Simulation summary

## a-Al2O3 (7.2 OH/nm²), reaction O-H* + MoCl5 → O-MoCl4* + HCl at a full inhibitor layer of 1,2-ethanedithiol (bound by ethanedithiol + OH* → C2H5S2* + H2O; 2.7 per nm²), 1.11 nm² of surface per supercell
rev-vdW-DF2//r2SCAN+rVV10 results
remark: not checked against measurements; one patch of a glass that a learned potential made; the slab has a lower form
ΔE, separated reactants → adsorbed products: 0.28 eV

## clean (0001) facet of Co, reaction Mo(NtBu)2(NMe2)2 → C12H29MoN4* + H* (by C-H scission; Mo(NtBu)2(NMe2)2 = bis(tert-butylimido)bis(dimethylamido)molybdenum), 1.47 nm² of surface per supercell
r2SCAN+rVV10 results
remark: not checked against measurements
ΔE, separated reactants → adsorbed products: -2.93 eV

## clean (110) facet of W, reaction [C3H2N2]H* + MoCl5 → [C3H2N2]MoCl4* + HCl at a full inhibitor layer of imidazole (bound by imidazole → C3H3N2* + ½ H2; 6.1 per nm²), 1.48 nm² of surface per supercell
r2SCAN+rVV10 results
remark: not checked against measurements
ΔE, separated reactants → adsorbed products: -2.16 eV
net reaction energy with reactants and products at infinite separation: -1.63 eV

## clean TiN(100) surface, reaction Mo(cht)(CO)3 → Mo(cht)(CO)2* + CO* (and then CO leaves to the gas; Mo(cht)(CO)3 = tricarbonyl(cycloheptatriene)molybdenum) at a full inhibitor layer of pyridine (bound by pyridine → C5H4N* + ½ H2; 4.5 per nm²), less one molecule per cell,, 1.78 nm² of surface per supercell
optB88-vdW//r2SCAN+rVV10 results
remark: not checked against measurements
ΔE, separated reactants → adsorbed products: 0.74 eV
net reaction energy with reactants and products at infinite separation: 0.56 eV

## hydroxylated monoclinic ZrO2(-111), with 4.5 bridging OH per nm², carrying the product of O-H* + RuCpEt(CO)2 → O-RuEt(CO)2* + CpH, reaction RuEt(CO)2* + H2 → RuH(CO)2* + C2H6, 1.33 nm² cell
optB88-vdW//r2SCAN+rVV10 results
remark: not checked against measurements; the reference surface relaxed to a lower form
ΔE, separated reactants → adsorbed products: -0.65 eV
net reaction energy with reactants and products at infinite separation: -0.26 eV
reaction energy from the separated reactants to the separated products, with the surface annealed: -0.57 eV
reaction energy for desorption of the gaseous product: 0.39 eV

## bare Ru(0001), reaction [C8H17S]* + Ru(EtCp)2 → EtCp* + [C8H17S]Ru(EtCp) (Ru(EtCp)2 = bis(ethylcyclopentadienyl)ruthenium) at a full inhibitor layer of 1-octanethiol (bound by OctSH → C8H17S* + ½ H2; 5.7 per nm²), less one molecule per cell,, 1.57 nm² cell
rev-vdW-DF2//r2SCAN+rVV10 results
remark: not checked against measurements; the reference layer relaxed to a lower form
ΔE, separated reactants → adsorbed products: 1.58 eV
net reaction energy with reactants and products at infinite separation: 2.82 eV

## a-HfO2 (6.7 OH/nm²), reaction HfCl4 → HfCl3* + Cl* at a full inhibitor layer of butyl(dimethylamino)dimethylsilane (bound by SiMe2(nBu)(NMe2) + H* → SiC6H15* + C2H7N; 2.5 per nm²), 1.19 nm² of surface per supercell
optB88-vdW//r2SCAN+rVV10 results
remark: not checked against measurements; in the adsorbed product the ligand only bridges to the surface; one patch of a glass that a learned potential made; other bonds change too
ΔE, separated reactants → adsorbed products: -1.42 eV

## a-Ta2O5 (4.7 OH/nm²), reaction Mo(MeCp)(CO)2(NO) → Mo(MeCp)(CO)(NO)* + CO (Mo(MeCp)(CO)2(NO) = dicarbonyl(methylcyclopentadienyl)(nitrosyl)molybdenum), 1.27 nm² of surface per supercell
r2SCAN+rVV10 results
remark: not checked against measurements; one patch of a glass that a learned potential made; other bonds change too; the slab has a lower form
ΔE, separated reactants → adsorbed products: -0.18 eV
net reaction energy with reactants and products at infinite separation: 0.04 eV
reaction energy for desorption of the gaseous product: 0.22 eV

## (2×1)-reconstructed Si(100) with each dimer capped by one NH2 and one H (NH2 groups all on the same side of the row), reaction Si-H* + Ru(tmm)(CO)3 → Si-Ru(CO)3(tmm·H)* (Ru(tmm)(CO)3 = tricarbonyl(trimethylenemethane)ruthenium) at a full inhibitor layer of butanethiol (bound by BuSH + NH2* → C4H9S* + NH3; 3.4 per nm²), less one molecule per cell,, 1.18 nm² of surface per supercell
HSE06-D3(BJ)//r2SCAN+rVV10 results
remark: not checked against measurements
ΔE, separated reactants → adsorbed products: -0.27 eV

## clean (110) facet of Mo, reaction MoF6 → MoF5* + F* at a full inhibitor layer of butanal (bound by butanal → C4H7O* + ½ H2; 5.9 per nm²), 1.54 nm² of surface per supercell
r2SCAN+rVV10 results
remark: not checked against measurements; the inhibitors move aside, over an unknown barrier
ΔE, separated reactants → adsorbed products: -1.88 eV

## clean (111) facet of Cu, reaction Ru(acac)2(CO)2 → Ru(acac)(CO)2* + acac* (Ru(acac)2(CO)2 = bis(acetylacetonato)dicarbonylruthenium), 1.48 nm² of surface per supercell
rev-vdW-DF2//r2SCAN+rVV10 results
remark: not checked against measurements
ΔE_rxn (separated reactants → adsorbed products, surface annealed): -1.27 eV

## α-cristobalite SiO2(101) with 4.9 OCH3 per nm², reaction OMe* + MoOCl4 → Cl* + MoOCl3(OMe), 1.63 nm² cell
rev-vdW-DF2//r2SCAN+rVV10 results
remark: not checked against measurements
ΔE, separated reactants → adsorbed products: -0.27 eV
net reaction energy with reactants and products at infinite separation: 0.05 eV
reaction energy for desorption of the gaseous product: 0.31 eV

## θ-TaN(0001) with every next-layer N site taken by NH, reaction N-H* + MoCl5 → N-MoCl4* + HCl, 0.89 nm² of surface per supercell
rev-vdW-DF2//r2SCAN+rVV10 results
remark: not checked against measurements; its electronic state is in doubt
net reaction energy with reactants and products at infinite separation: -1.69 eV

## amorphous Si3N4 with 4.3 NH2 and 4.3 NH per nm², carrying the product of N-H* + Ru(EtCp)(NC4H4) → N-Ru(EtCp)* + pyrrole, reaction Ru(EtCp)* + H2 → RuH(EtCp)* + H* (with that H on an atom that held the fragment), 1.16 nm² of surface per supercell
rev-vdW-DF2//r2SCAN+rVV10 results
remark: not checked against measurements; its edge-sharing tetrahedra may be unusually reactive; one patch of a glass that a learned potential made; the precursor's own reaction is doubtful; the slab has a lower form
ΔE, separated reactants → adsorbed products: -0.17 eV

## clean (010) surface of orthorhombic NiSi (Pnma, b < a and b < c), reaction Hf(NMe2)4 → Hf(NMe2)3* + NMe2* (Hf(NMe2)4 = tetrakis(dimethylamido)hafnium) at a full inhibitor layer of aniline (bound by aniline → C6H6N* + H*; 2.7 per nm²), less one molecule per cell,, 1.13 nm² of surface per supercell
optB88-vdW//r2SCAN+rVV10 results
remark: not checked against measurements; the slab has a lower form
ΔE, separated reactants → adsorbed products: -1.27 eV

## clean TiSi2(001) with the C54 structure, reaction MoO2Cl2 → MoO2Cl* + Cl* at a full inhibitor layer of butylphosphonic acid (bound by BuPO3H2 → PC4H10O3* + H*; 3.8 per nm²), less one molecule per cell,, 1.57 nm² of surface per supercell
r2SCAN+rVV10 results
remark: not checked against measurements; the slab has a lower form
ΔE, separated reactants → adsorbed products: -3.58 eV